DFT results

| Crystal | Symmetry | Method | Result |
|---|---|---|---|
| Ag₂MgSiS₄ | I-42m | GW (G0W0 from r²SCAN) | computed min. direct gap 3.01 eV; VBM quasiparticle weight Z 0.77; Z(CBM) 0.81; computed band gap including spin-orbit coupling 2.95 eV; computed spin-orbit-corrected direct band-gap energy 2.98 eV |
| B2 barium telluride | - | r²SCAN+rVV10 | average Bader charge of Ba 1.38 e; average Bader charge of Te -1.38 e |
| Mg₉Ag₁₁In₄ | Cmmm | r2SCAN meta-GGA | cell volume per atom 19.1 A^3/atom |
| MgScVO₄ | C2/m | r²SCAN+U | electron effective mass me* along the b direction 14 m0; effective mass of electrons at an angle of 2° to the crystallographic c axis 17 m0 |